Calculated properties

[r²SCAN] Hf1 N4 Si2 (space group R-3m): magnetic moment per atom = 0.0 μ_B/atom
[r²SCAN] B1 Hf1 O5 Rh1 (space group Pna2_1): magnetic moment per atom = 0.0 μ_B/atom
[r²SCAN+U] yttrium platinum gallium oxide YPtGaO5 (space group Pbam): magnetic moment per atom = 0.0 μ_B/atom
[r²SCAN] CoRhSi (space group Cmcm): magnetic moment per atom = 0.0 μ_B/atom
[r²SCAN] Ge10 Mg11 Mn7 Ni2 O40 (space group R-3m): magnetic moment per atom = 0.0 μ_B/atom
[r²SCAN] strontium tungsten germanide SrW5Ge3 (space group Pmma): magnetic moment per atom = 0.0 μ_B/atom
[r²SCAN] Ba4BiFe5O13 (space group P63mc): magnetic moment per atom = 0.0 μ_B/atom
[r²SCANh] N4 O1 Ta2 Ti1 (space group Pmma): magnetic moment per atom = 0.0 μ_B/atom
[r²SCAN+U] copper magnesium oxide Cu3MgO4 (space group P-43n): magnetic moment per atom = 0.0 μ_B/atom
[r²SCAN] thallium gallium antimonide Tl3GaSb4 (space group P-43m): magnetic moment per atom = 0.0 μ_B/atom
[r²SCAN+U] CoV2O4 (space group I41/amd): magnetic moment per atom = 0.1 μ_B/atom [experimental value: CoV2O4 (spinel, Fd-3m): saturation moment per atom = 0.171 μB (4 K)]
[r²SCAN] MnFe5B3 (space group C222): magnetic moment per atom = 1.6 μ_B/atom
[r²SCAN] aluminum nitride Al2N (space group Pm): magnetic moment per atom = 0.0 μ_B/atom
[r²SCAN] copper zinc aluminum telluride CuZn2AlTe4 (space group I-42m): magnetic moment per atom = 0.0 μ_B/atom
[r²SCAN] Heusler Fe2TiSn (space group Fm-3m): magnetic moment per atom = 0.0 μ_B/atom
[HSE] KSrMg2CoFe7O16 (space group P1): magnetic moment per atom = 0.0 μ_B/atom